Simulation summary

Calculations on the reaction Ru(EtCp)2(g) + Al(C2H5)3(g) → RuAl(s) + 2 cyclo[C(CHCH3)CHCHCHCH](g) + 3/2 C2H4(g) + 3/2 C2H6(g) + H2(g) with r2SCAN+rVV10//rev-vdW-DF2 (remark: this method missed its lab check, putting depositions too far uphill) yield an electronic reaction energy of 1.68 eV, a reaction free energy with each gas at 1 bar (200 °C) of -1.45 eV, a reaction free energy with each gas at 1 bar (300 °C) of -2.03 eV and a reaction free energy with each gas at 1 bar (400 °C) of -2.59 eV.

Calculations on the reaction RhH(CO)4(g) → Rh(s) + 7/4 C(s) + 2 CO2(g) + 1/4 CH4(g) with rev-vdW-DF2 (remark: this method missed its lab check, putting depositions too far uphill) yield an electronic reaction energy of -3.03 eV, a reaction free energy with each gas at 1 bar (200 °C) of -3.22 eV, a reaction free energy with each gas at 1 bar (300 °C) of -3.28 eV and a reaction free energy with each gas at 1 bar (400 °C) of -3.33 eV.

With RPBE//rev-vdW-DF2, we obtain for the reaction Ni(Me-amd)2(g) → Ni(s) + 2 CH3NC(CH3)NCH2(g) + H2(g) (Me-amd: N,N'-dimethylacetamidinate) (remark: this method missed its lab check, putting depositions too far uphill) an electronic reaction energy of 1.48 eV, a reaction free energy with each gas at 1 bar (200 °C) of -0.24 eV, a reaction free energy with each gas at 1 bar (300 °C) of -0.53 eV and a reaction free energy with each gas at 1 bar (400 °C) of -0.83 eV.

Calculations on the reaction Pt(CH2CHCH2)2(g) + SiH2I2(g) → PtSi(s) + 2 CH3CHCH2(g) + I2(g) with r2SCAN+rVV10//rev-vdW-DF2 (remark: this method missed its lab check, putting depositions too far uphill) yield an electronic reaction energy of -2.08 eV, a reaction free energy with each gas at 1 bar (200 °C) of -2.72 eV, a reaction free energy with each gas at 1 bar (300 °C) of -2.88 eV and a reaction free energy with each gas at 1 bar (400 °C) of -3.03 eV.

With rev-vdW-DF2, we obtain for the reaction Ru(Me-amd)2(CO)2(g) + 2 SiH3Cl(g) → RuSi(s) + 2 CH3NCCH2(g) + SiCl2(g) + 2 HCN(g) + 2 CO(g) + 6 H2(g) (Me-amd: N,N'-dimethylacetamidinate) (remark: this method missed its lab check, putting depositions too far uphill) an electronic reaction energy of 8.91 eV, a reaction free energy with each gas at 1 bar (200 °C) of 1.05 eV, a reaction free energy with each gas at 1 bar (300 °C) of -0.33 eV and a reaction free energy with each gas at 1 bar (400 °C) of -1.72 eV.

With r2SCAN+rVV10//rev-vdW-DF2, we obtain for the reaction 1/2 [RhCl(PF3)2]2(g) + 1/4 [AlH(CH3)2]2(g) → Rh(s) + 1/2 Al(CH3)Cl2(g) + 2 PF3(g) + 1/2 CH4(g) (remark: this method missed its lab check, putting depositions too far uphill) an electronic reaction energy of 0.31 eV, a reaction free energy with each gas at 1 bar (200 °C) of -1.48 eV, a reaction free energy with each gas at 1 bar (300 °C) of -1.83 eV and a reaction free energy with each gas at 1 bar (400 °C) of -2.16 eV.

Calculations on the reaction Ru(CH3)Cp(CO)2(g) + 8 O2(g) → Ru(s) + 6 CO2(g) + 2 CO(g) + 4 H2O(g) with rev-vdW-DF2 (remark: this method missed its lab check, putting depositions too far uphill) yield an electronic reaction energy of -31.95 eV, a reaction free energy with each gas at 1 bar (200 °C) of -33.63 eV, a reaction free energy with each gas at 1 bar (300 °C) of -34.01 eV and a reaction free energy with each gas at 1 bar (400 °C) of -34.39 eV.

With rev-vdW-DF2, we obtain for the reaction W(CH₃)₆(g) + 2 SiH₄(g) → WSi₂(s) + 4 H₂(g) + 6 CH₃(g) (remark: this method missed its lab check, putting depositions too far uphill) an electronic reaction energy of 6.17 eV, a reaction free energy with each gas at 1 bar (200 °C) of 0.86 eV, a reaction free energy with each gas at 1 bar (300 °C) of -0.10 eV and a reaction free energy with each gas at 1 bar (400 °C) of -1.06 eV.

With rev-vdW-DF2, we obtain for the reaction TiI4(g) + 4 SiH4(g) → TiSi2(s) + 2 SiI2(g) + 8 H2(g) (remark: this method missed its lab check, putting depositions too far uphill) an electronic reaction energy of 2.23 eV, a reaction free energy with each gas at 1 bar (200 °C) of -0.85 eV, a reaction free energy with each gas at 1 bar (300 °C) of -1.43 eV and a reaction free energy with each gas at 1 bar (400 °C) of -2.02 eV.

Calculations on the reaction 3 Al(CH3)3(g) + 1/2 [ScCl3]2(g) → Al3Sc(s) + 3 C2H6(g) + 3 CH3Cl(g) with rev-vdW-DF2 (remark: this method missed its lab check, putting depositions too far uphill) yield an electronic reaction energy of 2.06 eV, a reaction free energy with each gas at 1 bar (200 °C) of 1.91 eV, a reaction free energy with each gas at 1 bar (300 °C) of 1.82 eV and a reaction free energy with each gas at 1 bar (400 °C) of 1.75 eV.

Calculations on the reaction 2 RhH(PF3)4(g) + 9 Al(CH3)3(g) + 7/2 H2(g) → Rh2Al9(s) + 8 PF3(g) + 18 CH3(g) + 9 CH4(g) with optB88-vdW//rev-vdW-DF2 (remark: this method missed its lab check, putting depositions too far uphill) yield an electronic reaction energy of 24.94 eV, a reaction free energy with each gas at 1 bar (200 °C) of 11.18 eV, a reaction free energy with each gas at 1 bar (300 °C) of 8.58 eV and a reaction free energy with each gas at 1 bar (400 °C) of 6.05 eV.

Calculations on the reaction Ni(CH2CHCH2)Cp(g) + Si2H6(g) → NiSi2(s) + 4 C2H2(g) + 4 H2(g) with optB88-vdW//rev-vdW-DF2 (remark: this method missed its lab check, putting depositions too far uphill) yield an electronic reaction energy of 6.67 eV, a reaction free energy with each gas at 1 bar (200 °C) of 2.18 eV, a reaction free energy with each gas at 1 bar (300 °C) of 1.38 eV and a reaction free energy with each gas at 1 bar (400 °C) of 0.56 eV.

With optB88-vdW//rev-vdW-DF2, we obtain for the reaction TiBr₄(gas) + 7/6 Al(CH₃)₃(gas) ⟶ TiAl(solid) + 1/6 AlBr₃(gas) + 7/2 CH₃Br(gas) (remark: this method missed its lab check, putting depositions too far uphill) an electronic reaction energy of 4.21 eV, a reaction free energy with each gas at 1 bar (200 °C) of 3.65 eV, a reaction free energy with each gas at 1 bar (300 °C) of 3.53 eV and a reaction free energy with each gas at 1 bar (400 °C) of 3.41 eV.

With RPBE//rev-vdW-DF2, we obtain for the reaction 10 TaN(s) + (CH3)2NNH2(g) → 2 Ta5N6(s) + 2 CH4(g) (remark: not checked against measurements) an electronic reaction energy of -3.08 eV, a reaction free energy with each gas at 1 bar (200 °C) of -4.06 eV, a reaction free energy with each gas at 1 bar (300 °C) of -4.20 eV and a reaction free energy with each gas at 1 bar (400 °C) of -4.35 eV.

With rev-vdW-DF2, we obtain for the reaction TiCpCl3(g) + 15/2 [AlH(CH3)2]2(g) → Al3Ti(s) + AlCp(g) + 10 Al(CH3)3(g) + AlCl3(g) + 15/2 H2(g) (remark: this method missed its lab check, putting depositions too far uphill) an electronic reaction energy of 5.80 eV, a reaction free energy with each gas at 1 bar (200 °C) of -2.21 eV, a reaction free energy with each gas at 1 bar (300 °C) of -3.73 eV and a reaction free energy with each gas at 1 bar (400 °C) of -5.25 eV.

With RPBE//rev-vdW-DF2, we obtain for the reaction [RuF5]2(g) + 11/2 SiH3N(CH3)2(g) → Ru2Si3(s) + 5/2 SiF4(g) + 11/2 CH3NCH2(g) + 11 H2(g) (remark: this method missed its lab check, putting depositions too far uphill) an electronic reaction energy of -15.11 eV, a reaction free energy with each gas at 1 bar (200 °C) of -23.54 eV, a reaction free energy with each gas at 1 bar (300 °C) of -25.02 eV and a reaction free energy with each gas at 1 bar (400 °C) of -26.52 eV.

Calculations on the overall reaction Mo(PF₃)₆ (g) + 2SiHCl₃ (g) + 2H₂ (g) → MoSi₂ (s) + 6PF₃ (g) + 6HCl (g) with r2SCAN+rVV10//rev-vdW-DF2 (remark: this method missed its lab check, putting depositions too far uphill) yield an electronic reaction energy of 7.60 eV, a reaction free energy with each gas at 1 bar (200 °C) of 1.92 eV, a reaction free energy with each gas at 1 bar (300 °C) of 0.83 eV and a reaction free energy with each gas at 1 bar (400 °C) of -0.24 eV.

Calculations on the reaction IrCl(CO)3(g) + HCOOH(g) → Ir(s) + CO2(g) + 3 CO(g) + 1/2 H2(g) + HCl(g) with RPBE//rev-vdW-DF2 (remark: this method missed its lab check, putting depositions too far uphill) yield an electronic reaction energy of 1.92 eV, a reaction free energy with each gas at 1 bar (200 °C) of -0.57 eV, a reaction free energy with each gas at 1 bar (300 °C) of -1.02 eV and a reaction free energy with each gas at 1 bar (400 °C) of -1.47 eV.

Calculations on the reaction Cu(P(CH3)3)(acac)(g) + 3/2 [AlCl3]2(g) + 7/2 H2(g) → CuAl2(s) + Al(acac)Cl2(g) + P(CH3)3(g) + 7 HCl(g) (acac: acetylacetonate) with optB88-vdW//rev-vdW-DF2 (remark: this method missed its lab check, putting depositions too far uphill) yield an electronic reaction energy of 6.48 eV, a reaction free energy with each gas at 1 bar (200 °C) of 4.37 eV, a reaction free energy with each gas at 1 bar (300 °C) of 3.94 eV and a reaction free energy with each gas at 1 bar (400 °C) of 3.52 eV.

Calculations on the reaction 2 NiCp2(g) + 3/2 SiH3Cl(g) → Ni2Si(s) + 4 CpH(g) + 1/2 SiHCl3(g) with r2SCAN+rVV10//rev-vdW-DF2 (remark: this method missed its lab check, putting depositions too far uphill) yield an electronic reaction energy of -2.95 eV, a reaction free energy with each gas at 1 bar (200 °C) of -3.39 eV, a reaction free energy with each gas at 1 bar (300 °C) of -3.53 eV and a reaction free energy with each gas at 1 bar (400 °C) of -3.65 eV.

With r2SCAN+rVV10//rev-vdW-DF2, we obtain for the reaction 23 Mo(s) + Mo(C6H6)2(g) → 12 Mo2C(s) + 6 H2(g) (remark: this method missed its lab check, putting depositions too far uphill) an electronic reaction energy of -7.42 eV, a reaction free energy with each gas at 1 bar (200 °C) of -11.78 eV, a reaction free energy with each gas at 1 bar (300 °C) of -12.36 eV and a reaction free energy with each gas at 1 bar (400 °C) of -12.97 eV.

Calculations on the reaction Mo(C6H6)(CO)3(g) + 3/2 H2O2(g) → Mo(s) + C6H6(g) + 3 CO2(g) + 3/2 H2(g) with r2SCAN+rVV10//rev-vdW-DF2 (remark: this method missed its lab check, putting depositions too far uphill) yield an electronic reaction energy of -5.22 eV, a reaction free energy with each gas at 1 bar (200 °C) of -7.13 eV, a reaction free energy with each gas at 1 bar (300 °C) of -7.47 eV and a reaction free energy with each gas at 1 bar (400 °C) of -7.81 eV.

Calculations on the reaction 20 CoSi2(s) + Co(iPr-amd)2(g) → Si3N4(s) + 21 CoSi(s) + 16 SiC(s) + 17 H2(g) (iPr-amd: N,N'-diisopropylacetamidinate) with optB88-vdW//rev-vdW-DF2 (remark: this method missed its lab check, putting depositions too far uphill) yield an electronic reaction energy of -11.30 eV, a reaction free energy with each gas at 1 bar (200 °C) of -22.59 eV, a reaction free energy with each gas at 1 bar (300 °C) of -24.18 eV and a reaction free energy with each gas at 1 bar (400 °C) of -25.77 eV.

With r2SCAN+rVV10//rev-vdW-DF2, we obtain for the reaction 2 Mo(s) + B2H6(g) → 2 MoB(s) + 3 H2(g) (remark: not checked against measurements) an electronic reaction energy of -2.09 eV, a reaction free energy with each gas at 1 bar (200 °C) of -3.41 eV, a reaction free energy with each gas at 1 bar (300 °C) of -3.61 eV and a reaction free energy with each gas at 1 bar (400 °C) of -3.82 eV.

With RPBE//rev-vdW-DF2, we obtain for the reaction RuCp2(g) → Ru(s) + 15/2 C(s) + 5/2 CH4(g) (remark: this method missed its lab check, putting depositions too far uphill) an electronic reaction energy of -3.39 eV, a reaction free energy with each gas at 1 bar (200 °C) of -4.25 eV, a reaction free energy with each gas at 1 bar (300 °C) of -4.41 eV and a reaction free energy with each gas at 1 bar (400 °C) of -4.56 eV.

With rev-vdW-DF2, we obtain for the reaction 3 Rh(Me-amd)(CO)2(g) + 8 SiH3Cl(g) → Rh3Si4(s) + 3 CH3NCCH2(g) + 4 SiCl2(g) + 3 HCN(g) + 6 CO(g) + 33/2 H2(g) (Me-amd: N,N'-dimethylacetamidinate) (remark: this method missed its lab check, putting depositions too far uphill) an electronic reaction energy of 13.59 eV, a reaction free energy with each gas at 1 bar (200 °C) of -2.12 eV, a reaction free energy with each gas at 1 bar (300 °C) of -4.91 eV and a reaction free energy with each gas at 1 bar (400 °C) of -7.72 eV.

With rev-vdW-DF2, we obtain for the reaction 2 TaCl5(g) + 11 Al(CH3)3(g) → Ta2Al(s) + 10 Al(CH3)2Cl(g) + 13 CH3(g) (remark: this method missed its lab check, putting depositions too far uphill) an electronic reaction energy of 18.54 eV, a reaction free energy with each gas at 1 bar (200 °C) of 10.69 eV, a reaction free energy with each gas at 1 bar (300 °C) of 9.27 eV and a reaction free energy with each gas at 1 bar (400 °C) of 7.88 eV.

With optB88-vdW//rev-vdW-DF2, we obtain for the reaction Co(CH2CHCH2)(CO)3(g) + 2 SiH3CH3(g) → CoSi2(s) + 3/2 C2H4(g) + C2H2(g) + 3 CO(g) + 9/2 H2(g) (remark: this method missed its lab check, putting depositions too far uphill) an electronic reaction energy of 5.11 eV, a reaction free energy with each gas at 1 bar (200 °C) of 0.23 eV, a reaction free energy with each gas at 1 bar (300 °C) of -0.65 eV and a reaction free energy with each gas at 1 bar (400 °C) of -1.53 eV.

Calculations on the reaction Ru(Me-amd)2(CO)2(g) + 6 Al(C2H5)3(g) → RuAl6(s) + 2 CH3CHNCH3(g) + 13 C2H4(g) + 6 C2H6(g) + 2 CO(g) + 2 NH3(g) (Me-amd: N,N'-dimethylacetamidinate) with rev-vdW-DF2 (remark: this method missed its lab check, putting depositions too far uphill) yield an electronic reaction energy of 5.50 eV, a reaction free energy with each gas at 1 bar (200 °C) of -6.69 eV, a reaction free energy with each gas at 1 bar (300 °C) of -9.03 eV and a reaction free energy with each gas at 1 bar (400 °C) of -11.32 eV.

Calculations on the reaction Al(CH3CH(CH2)CH3)3(g) + Co(Me-amd)2(g) → CoAl(s) + CH3CH(CH3)CH3(g) + 2 CH3C(CH2)CH3(g) + 1/4 CH3CCH(g) + 13/4 CH3CN(g) + 3/4 HCN(g) + 15/4 H2(g) (Me-amd: N,N'-dimethylacetamidinate) with r2SCAN+rVV10//rev-vdW-DF2 (remark: this method missed its lab check, putting depositions too far uphill) yield an electronic reaction energy of 4.35 eV, a reaction free energy with each gas at 1 bar (200 °C) of -2.80 eV, a reaction free energy with each gas at 1 bar (300 °C) of -4.04 eV and a reaction free energy with each gas at 1 bar (400 °C) of -5.29 eV.

With r2SCAN+rVV10//rev-vdW-DF2, we obtain for the reaction Ta(CH3O)5(g) + 2 SiH3N(CH3)2(g) → TaSi2(s) + 2 CH3NCH2(g) + 5 CO(g) + 23/2 H2(g) (remark: this method missed its lab check, putting depositions too far uphill) an electronic reaction energy of 14.41 eV, a reaction free energy with each gas at 1 bar (200 °C) of 2.67 eV, a reaction free energy with each gas at 1 bar (300 °C) of 0.71 eV and a reaction free energy with each gas at 1 bar (400 °C) of -1.27 eV.

With rev-vdW-DF2, we obtain for the reaction 10/13 Al3Ta(s) + Ta(CH3)3Cl2(g) → 0.4103 Al4C3(s) + 2/3 AlCl3(s) + 23/13 TaC(s) + 9/2 H2(g) (remark: this method missed its lab check, putting depositions too far uphill) an electronic reaction energy of -2.66 eV, a reaction free energy with each gas at 1 bar (200 °C) of -4.83 eV, a reaction free energy with each gas at 1 bar (300 °C) of -5.11 eV and a reaction free energy with each gas at 1 bar (400 °C) of -5.41 eV.